Crystal & Symmetry & Theory & Result \\
\hline
Sn₂AuPd₆ & C2/m & r²SCAN & Pd–Sn nearest-neighbor distance 2.65 Å; Pd–Au nearest-neighbor distance 2.75 Å \\
C₁₄H₁₂CdO₇ & Ima2 & r2SCAN+rVV10 & H–O nearest-neighbor distance 0.98 Å; H–C nearest-neighbor distance 1.08 Å; C–O nearest-neighbor distance 1.25 Å; first-neighbor distance r(C–C) 1.38 Å; Cd–O nearest-neighbor distance 2.25 Å \\
Ru₆Zr₅Mg & Immm & r²SCAN & Zr–Ru nearest-neighbor distance 2.74 Å; Mg–Ru nearest-neighbor distance 2.83 Å \\
Pb₂Ca₆NCl & Fm3̄m & r2SCAN+rVV10 & Ca–N nearest-neighbor distance 2.35 Å; Ca–Cl nearest-neighbor distance 2.72 Å; Ca–Pb nearest-neighbor distance 3.59 Å \\
Sr3Al4 & Immm & r²SCAN & first-neighbor distance r(Al–Al) 2.62 Å; Sr–Al nearest-neighbor distance 3.39 Å \\
BiPt₄Pd₄ & I4/mmm & r²SCAN & first-neighbor distance r(Pt–Pt) 2.76 Å; first-neighbor distance r(Pd–Pd) 2.78 Å; Pd–Bi nearest-neighbor distance 2.85 Å \\
Au₂Zr₂Mg & P4/mbm & r²SCAN & Zr–Au nearest-neighbor distance 2.78 Å; Mg–Au nearest-neighbor distance 2.96 Å \\
La₄CSe₂S & P2/m & r2SCAN+rVV10 & La–C nearest-neighbor distance 2.73 Å; La–S nearest-neighbor distance 2.91 Å; La–Se nearest-neighbor distance 3.01 Å \\
BiNiIn2S6 & P21/m & r2SCAN+rVV10 & Ni–S nearest-neighbor distance 2.15 Å; In–S nearest-neighbor distance 2.54 Å; Bi–S nearest-neighbor distance 2.65 Å \\
Au3GaSb & P21/m & r²SCAN & Au–Ga nearest-neighbor distance 2.60 Å; Au–Sb nearest-neighbor distance 2.64 Å \\
AlAu₃V & P1̄ & r²SCAN & first-neighbor distance r(V–V) 2.61 Å; Au–Al nearest-neighbor distance 2.67 Å \\
In₃La₉C₂ & P3̄m1 & r²SCAN & La–C nearest-neighbor distance 2.46 Å; La–In nearest-neighbor distance 3.67 Å \\